Calculated properties

r2SCAN meta-GGA gives Cr2RuC (R3m) a real part of the dielectric function at 633 nm of -5.4 and an imaginary part of the relative permittivity at 633 nm of 47.

r2SCAN meta-GGA gives LaPd4Au (F-43m) a real part of the dielectric function at 633 nm of 3.6 and an imaginary part of the relative permittivity at 633 nm of 20.

r2SCAN meta-GGA gives SrYMg2Au4 (R-3m) a real part of the dielectric function at 633 nm of -8.2 and an imaginary part of the relative permittivity at 633 nm of 11.

r2SCAN meta-GGA predicts that scandium rhodium silicide (Sc₃Rh₂Si₄) (#12) has a real part of the dielectric function at 633 nm of 3.0 and an imaginary part of the relative permittivity at 633 nm of 19.

r2SCAN meta-GGA gives Sc₄Sb₂AsSe (#10) a real part of the dielectric function at 633 nm of 6.7 and an imaginary part of the relative permittivity at 633 nm of 11.

r2SCAN meta-GGA gives NiGeAs (#31) a real part of the dielectric function at 633 nm of 13 and an imaginary part of the relative permittivity at 633 nm of 30.